Formula, Case, Theory, Remark, Result
neutral O atom interacting with a neutral Hg atom in vacuum, "lowest electronic state found, relative to the separate atoms", scalar-relativistic ωB97M-V, not checked against measurements, interaction energy ΔE_int at 0.2 Å 10009.0 eV; interaction energy ΔE_int at 0.25 Å 6207.6 eV; interaction energy ΔE_int at 0.3 Å 4014.1 eV; interaction energy ΔE_int at 0.35 Å 2694.1 eV; interaction energy ΔE_int at 0.4 Å 1880.6 eV; interaction energy ΔE_int at 0.45 Å 1352.3 eV
neutral He atom interacting with a neutral Se atom in vacuum, "lowest electronic state found, relative to the separate atoms", scalar-relativistic LDA, not checked against measurements, interaction energy ΔE_int at 2.2 Å 0.194 eV; interaction energy ΔE_int at 2.4 Å 0.064 eV; interaction energy ΔE_int at 2.6 Å 0.007 eV; interaction energy ΔE_int at 2.8 Å -0.014 eV
neutral Be atom interacting with a neutral Hg atom in vacuum, "lowest electronic state found, relative to the separate atoms", scalar-relativistic CCSD(T), not checked against measurements, interaction energy ΔE_int at 0.5 Å 536.0 eV; interaction energy ΔE_int at 0.6 Å 312.7 eV; interaction energy ΔE_int at 0.7 Å 192.6 eV; interaction energy ΔE_int at 0.8 Å 119.9 eV; interaction energy ΔE_int at 0.9 Å 75.25 eV; interaction energy ΔE_int at 1 Å 48.50 eV
an isolated pair of neutral S and Ni atoms, "lowest electronic state found, relative to the separate atoms", scalar-relativistic r²SCAN, not checked against measurements, interaction energy ΔE_int at 0.2 Å 8531.0 eV; interaction energy ΔE_int at 0.25 Å 5340.0 eV; interaction energy ΔE_int at 0.3 Å 3487.3 eV; interaction energy ΔE_int at 0.35 Å 2345.1 eV; interaction energy ΔE_int at 0.4 Å 1622.3 eV; interaction energy ΔE_int at 0.45 Å 1160.5 eV
an isolated pair of neutral Co and Zn atoms, "lowest electronic state found, relative to the separate atoms", scalar-relativistic r²SCAN, not checked against measurements, interaction energy ΔE_int at 0.25 Å 8538.3 eV; interaction energy ΔE_int at 0.3 Å 5533.7 eV; interaction energy ΔE_int at 0.35 Å 3795.1 eV; interaction energy ΔE_int at 0.4 Å 2582.7 eV; interaction energy ΔE_int at 0.45 Å 1768.6 eV; interaction energy ΔE_int at 0.5 Å 1242.9 eV
neutral Cd atom interacting with a neutral Pt atom in vacuum, "lowest electronic state found, relative to the separate atoms", scalar-relativistic MP2, "not checked against measurements; lacks spin-orbit coupling, which matters here", interaction energy ΔE_int at 1.1 Å 190.6 eV; interaction energy ΔE_int at 1.2 Å 122.8 eV; interaction energy ΔE_int at 1.3 Å 79.36 eV; interaction energy ΔE_int at 1.4 Å 50.99 eV; interaction energy ΔE_int at 1.5 Å 32.10 eV; interaction energy ΔE_int at 1.6 Å 19.74 eV
an isolated pair of neutral Cs and Ta atoms, "lowest electronic state found, relative to the separate atoms", scalar-relativistic LDA, not checked against measurements, interaction energy ΔE_int at 0.4 Å 8506.9 eV; interaction energy ΔE_int at 0.45 Å 5875.8 eV; interaction energy ΔE_int at 0.5 Å 4197.7 eV; interaction energy ΔE_int at 0.6 Å 2298.9 eV; interaction energy ΔE_int at 0.7 Å 1316.5 eV; interaction energy ΔE_int at 0.8 Å 780.7 eV
neutral P atom interacting with a neutral Ca atom in vacuum, "lowest electronic state found, relative to the separate atoms", scalar-relativistic ωB97M-V, not checked against measurements, interaction energy ΔE_int at 0.15 Å 10547.8 eV; interaction energy ΔE_int at 0.2 Å 6049.4 eV; interaction energy ΔE_int at 0.25 Å 3834.5 eV; interaction energy ΔE_int at 0.3 Å 2644.2 eV; interaction energy ΔE_int at 0.35 Å 1844.7 eV; interaction energy ΔE_int at 0.4 Å 1302.4 eV
neutral O atom interacting with a neutral Cd atom in vacuum, "lowest electronic state found, relative to the separate atoms", scalar-relativistic CCSD(T), not checked against measurements, interaction energy ΔE_int at 1.1 Å 33.81 eV; interaction energy ΔE_int at 1.2 Å 20.18 eV; interaction energy ΔE_int at 1.3 Å 11.54 eV; interaction energy ΔE_int at 1.4 Å 6.119 eV; interaction energy ΔE_int at 1.5 Å 2.796 eV; interaction energy ΔE_int at 1.6 Å 0.846 eV
an isolated pair of neutral He and Co atoms, "lowest electronic state found, relative to the separate atoms", scalar-relativistic CCSD(T), not checked against measurements, interaction energy ΔE_int at 1.2 Å 3.590 eV; interaction energy ΔE_int at 1.3 Å 2.502 eV; interaction energy ΔE_int at 1.4 Å 1.895 eV; interaction energy ΔE_int at 1.5 Å 1.492 eV; interaction energy ΔE_int at 1.6 Å 1.227 eV; interaction energy ΔE_int at 2 Å 0.682 eV
neutral N atom interacting with a neutral Zn atom in vacuum, "lowest electronic state found, relative to the separate atoms", scalar-relativistic ωB97M-V, not checked against measurements, interaction energy ΔE_int at 0.4 Å 842.1 eV; interaction energy ΔE_int at 0.45 Å 588.8 eV; interaction energy ΔE_int at 0.5 Å 418.4 eV; interaction energy ΔE_int at 0.6 Å 224.1 eV; interaction energy ΔE_int at 0.7 Å 128.8 eV; interaction energy ΔE_int at 0.8 Å 77.60 eV
neutral Rb atom interacting with a neutral Y atom in vacuum, "lowest electronic state found, relative to the separate atoms", scalar-relativistic PBE0, not checked against measurements, interaction energy ΔE_int at 0.7 Å 718.4 eV; interaction energy ΔE_int at 0.8 Å 456.2 eV; interaction energy ΔE_int at 0.9 Å 301.6 eV; interaction energy ΔE_int at 1 Å 203.1 eV; interaction energy ΔE_int at 1.1 Å 139.5 eV; interaction energy ΔE_int at 1.2 Å 96.73 eV